DFT results

* Hf4ZrTiN6 (P3), neutral Zr-on-Hf antisite (site 2 of 2), 36-atom cell: HISS density of states within about 0.4 eV of the Fermi level 0.207 states/eV per atom
* Tl2MnCl6 (Fm-3m): PBEsol+DMFT largest lasting moment of a d shell in the paramagnet 3.156 μB, largest instantaneous moment of a d shell 3.370 μB